Calculated properties

rev-vdW-DF2 predicts that a single Co adatom on bare CoSi2(111), ending in a Si-Co-Si trilayer (remark: the same calculation in r2SCAN+rVV10 missed its lab check on metal adatoms) has an E_ads (vs. isolated atom, negative = bound) of -5.572 eV. r2SCAN+rVV10 gives a single Nb adatom on Ru(0001) (remark: this method missed its lab check on metal adatoms) an E_ads (vs. isolated atom, negative = bound) of -6.864 eV. RPBE gives a single W adatom on W(110) with Cu in a quarter of its top layer (remark: the same calculation in r2SCAN+rVV10 missed its lab check on metal adatoms; the added element's arrangement is assumed) an E_ads (vs. isolated atom, negative = bound) of -6.389 eV. r2SCAN+rVV10 gives an individual Mo adatom on Co(0001) in the presence of 0.25 ML of coadsorbed S (remark: this method missed its lab check on metal adatoms; the added element's arrangement is assumed) an E_ads (vs. isolated atom, negative = bound) of -5.101 eV.